Calculated properties

## clean amorphous HfO2 surface, etch step *OH + *OH → *O + H2O(g) (H2O forming from OH and a neighbouring OH; once the site has reacted with 2 HCl), 1.19 nm² cell
RPBE//r2SCAN+rVV10 results
remark: not checked against measurements; a better way to the gas may need less; one patch of a glass that a learned potential made
energy change on desorption of the gaseous product: 0.46 eV

## otherwise clean (2×1)-Si(001) with a lone Ge atom right below the active site, reaction H* + H* → H2(g) (recombinative desorption) at neighbouring atoms of two dimers in one row (Si-H and Si-H), 2.36 nm² cell
RPBE//r2SCAN+rVV10 results
remark: not checked against measurements; a bare dimer is flat rather than buckled in some state; includes a rearrangement after desorption
ΔE_des of the gaseous product: -0.56 eV

## a-SiO2 (4.1 OH/nm²), reaction O-H* + SiH3(NiPr2) → O-SiH2(NiPr2)* + H2 (first ligand exchange), 1.45 nm² cell
RPBE//r2SCAN+rVV10 results
remark: not checked against measurements; includes a rearrangement after desorption; one patch of a glass that a learned potential made
energy required to desorb the gaseous product: -0.33 eV

## clean GeO2(110) (rutile), etch step *Ge + *OH + HF(g) → *Ge-F + H2O(g) (HF turning OH into H2O; once the site has reacted with 1 HF), 1.07 nm² cell
r2SCAN+rVV10 results
remark: not checked against measurements; a better way to the gas may need less; sensitive to the slab's thickness
energy change on desorption of the gaseous product: 2.16 eV

## hydroxylated α-Al2O3(0001) with 15.3 bridging OH/nm², reaction O-H* + Ta(NMe2)5 → O-Ta(NMe2)4* + HNMe2 (first ligand exchange), 1.37 nm² cell
r2SCAN+rVV10 results
remark: not checked against measurements; includes a rearrangement after desorption; other bonds change too
ΔE_des of the gaseous product: -0.48 eV

## hydroxylated rutile SnO2 (110) surface with terminal and bridging OH densities of 4.7 and 4.7 nm⁻² respectively, reaction O-Sn(NMe2)3* + H2O → O-Sn(NMe2)2(OH)* + HNMe2 (co-reactant's ligand exchange; following O-H* + Sn(NMe2)4 → O-Sn(NMe2)3* + HNMe2; the grafted Sn is bonded to one O and one OH of the surface), 1.29 nm² cell
r2SCAN+rVV10 results
remark: not checked against measurements; includes a rearrangement after desorption; other bonds change too; sensitive to the slab's thickness
ΔE_des of the gaseous product: -0.47 eV

## Si(110) surface with each topmost Si atom bonded to one H atom, etch step (*Si)(*SiH)2SiH + HBr(g) → (*Si)(*SiH)2SiBr + H2(g) (HBr replacing H), 1.25 nm² cell
HSE06-D3(BJ)//r2SCAN+rVV10 results
remark: not checked against measurements; includes a rearrangement after desorption
E_des of the gaseous product: -0.70 eV

## Ru(0001) bearing 4.0 terrace Cl per nm², etch step *RuO3 + *Cl → RuO3Cl(g) (the Ru is an adatom, and takes Cl from the terrace), 1.01 nm² cell
rev-vdW-DF2//r2SCAN+rVV10 results
remark: not checked against measurements; the open-shell product is less sure; the product is barely a minimum
energy change on desorption of the gaseous product: 4.90 eV